Computed values

We ran r²SCAN+rVV10 on orthorhombic MnLi₂Te₂ (space group Ibam, #72) and found that its magnetic moment per atom is 0.00 Bohr magnetons per atom.